Computed values

| compound | functional | remark | distance to the nearest Pd atom (at the step's foot) [Å] | Bader charge (at the step's foot) [e] | magnitude of its Hirshfeld spin moment (at the step's foot) [μB] |
|---|---|---|---|---|---|
| a single Ta adatom at a B step (with a triangular microfacet) of Pd(111) | DFT (PBEsol) | the adatom is metastable, as it's lower once it enters or rearranges the surface; the program warned about an electronic state | 2.40 | 1.32 | 0.00 |